{"formula": "SnInKP2", "sg": "R3m", "xc": "the RPA on the rivals' mixture (on r²SCAN's orbitals)", "RPA energy relative to competing phases [meV/atom]": 42}
{"formula": "pyrite-type CdS2", "xc": "HSE06", "theoretical band gap Eg [eV]": 2.22}
{"formula": "CrSm6O12", "sg": "R-3", "xc": "HSE06", "remark": "4f levels left out", "theoretical band gap Eg [eV]": 1.76}
{"formula": "W2Si3O12", "sg": "P321", "case": "(10-10) face", "xc": "r2SCAN", "γ_surf [J m⁻²]": 1.26}
{"formula": "CsSnSb", "sg": "P3m1", "case": "temperature: 600, bands: hse06, carriers: holes, doping: 19", "xc": "AMSET without the carriers' screening of phonons (r²SCAN's bands fitted to HSE06's, with spin-orbit coupling)", "Seebeck coefficient calculated with AMSET at 600 K and a hole concentration of 10¹⁹ cm⁻³ [μV/K]": 214}
{"formula": "Al6Ba4O13", "sg": "P6_3mc", "xc": "r2SCAN", "net spin moment [μ_B/atom]": 0.00}
{"formula": "Sn3TiGe4O16", "sg": "P2", "xc": "r2SCAN", "mass per unit volume [g cm⁻³]": 6.41, "ΔE vs. competing phases [meV/atom]": 40, "cohesion energy [eV/atom]": 5.13}
{"formula": "Sn3PbO8", "sg": "C222", "xc": "r²SCAN+rVV10", "net spin moment [μ_B/atom]": 0.00}
{"formula": "L12 Pd3Sn", "sg": "Pm-3m", "xc": "r2SCAN", "net spin moment [μ_B/atom]": 0.00}
{"formula": "zinc-blende LiF", "sg": "F-43m", "case": "temperature: 300, grain: 20", "xc": "Boltzmann equation in r²SCAN+rVV10", "average κL at 300 K (BTE, r2SCAN) [W m-1 K-1]": 36.45, "minimum over directions of the lattice thermal conductivity κl at 300 K from r2SCAN Boltzmann transport [W m-1 K-1]": 36.45, "κL,max/κL,min at 300 K (r2SCAN, BTE)": 1.00, "average phonon broadening relative to mode frequency at 300 K from the BTE with the r2SCAN functional [%]": 1.70, "off-diagonal share of the lattice thermal conductivity at 300 K from r2SCAN Boltzmann transport [%]": 1.00, "r²SCAN+rVV10 κl,avg at T = 300 K and grain size d = 20 nm [W m-1 K-1]": 16.8, "measured": "LiF (Fm-3m): thermal conductivity 10 W/(m K) (273 K, isotopically pure 7Li)"}
{"formula": "CrLi2F4", "sg": "C2/m", "xc": "r²SCAN+U", "V/N [A^3/atom]": 11.4}
{"formula": "Tl3CsBr4", "sg": "Pm-3m", "case": "(310) face", "xc": "r²SCAN+rVV10", "γ_surf [J m⁻²]": 0.18}